Calculated properties

When B(Al)–Li(Al) in aluminum nitride AlN (charge 0, spin 1, about C1 symmetry, nucleus: Al with 4 N at 1.87 to 1.96 Å, 1.96 Å from the atom with the most spin) is calculated with PBEsol on HSE06 geometries (remark: the isotropic part lacks core polarization), the ²⁷Al isotropic hyperfine coupling constant is -10.4 MHz and the ²⁷Al anisotropic hyperfine constant b (A∥ = a + 2b) is 0.33 MHz.
We ran HSE06 on Ga(Al)–Va(O) in theta-Al2O3 (charge -1, spin 1/2, on the Al site with 4 O at a mean 1.77 Å and the O site with 3 Al at a mean 1.79 Å, about C1 symmetry, nucleus: Al with 3 O at 1.81 to 1.88 Å and 1 Ga at 2.42 Å, 2.99 Å from the atom with the most spin) (remark: the isotropic part lacks core polarization) and found that its ²⁷Al isotropic hyperfine coupling constant is 0.49 MHz and its ²⁷Al anisotropic hyperfine constant b (A∥ = a + 2b) is 17.4 MHz.